Within HSE06, the tin–nitrogen complex (Sn_Si–N_i) in diamond cubic Si (charge 0, spin 1/2, about Cs symmetry, nucleus: Si with 1 N at 1.73 Å and 3 Si at 2.29 to 2.65 Å, with the most spin) (remark: sensitive to the k-mesh; the isotropic part lacks core polarization) is found to have a ²⁹Si isotropic hyperfine coupling constant of -188 MHz and a silicon-29 dipolar hyperfine coupling constant (A∥ − A_iso)/2 of -43.2 MHz.
The titanium–vacancy complex (Ti_Si–V_Si) in 4H-CSi (4H polytype, charge -3, spin 1/2, on the hexagonal site of Si and the quasi-cubic site of Si, about C1 symmetry, nucleus: Si with 4 C at 1.83 to 1.90 Å, 1.83 Å from the atom with the most spin) was studied in HSE06 (remark: the isotropic part lacks core polarization), where its ²⁹Si isotropic hyperfine coupling constant equals 30.8 MHz and its silicon-29 dipolar hyperfine coupling constant (A∥ − A_iso)/2 equals 0.72 MHz.
Within DD-PBE0 on HSE06 geometries, Mn on Si's site in beta-Si3N4 in P63/m (charge 0, spin 3/2, about Cs symmetry, nucleus: Si with 4 N at 1.72 to 1.73 Å, 3.03 Å from the atom with the most spin) (remark: the isotropic part lacks core polarization) is found to have a ²⁹Si isotropic hyperfine coupling constant of -3.21 MHz and a silicon-29 dipolar hyperfine coupling constant (A∥ − A_iso)/2 of -0.71 MHz.
Within DD-PBE0 on HSE06 geometries, the carbon interstitial (C_i) in α-quartz O2Si in P3221, trigonal (charge +1, spin 1/2, about C1 symmetry, nucleus: Si with 3 O at 1.58 Å and 1 C at 1.97 Å, 2.69 Å from the atom with the most spin) (remark: a lower, rearranged state exists; the isotropic part lacks core polarization) is found to have a ²⁹Si isotropic hyperfine coupling constant of -166 MHz and a silicon-29 dipolar hyperfine coupling constant (A∥ − A_iso)/2 of -16.8 MHz.